Calculated properties

Crystal; Symmetry; System; Theory; Density of states N(E) averaged over approximately EF ± 0.4 eV [states/eV per atom]
SnSi5; P-3m1; P substitutional on Si (site 3 of 5), 2.5% P-doped; PBEsol; 0.134
antiperovskite Ti3InC; -; Mg substitutional on In, 25% Mg-doped; PBEsol; 0.668
Hf2TiSe6; C2/m; neutral Ti-on-Hf antisite, 27-atom cell; r2SCAN+D3(BJ); 0.155
CoNiSi2; Pmmm; Ir substitutional on Co, doped at 1 in 8, biaxially strained by -3.6% in the (100) plane; PBEsol; 0.506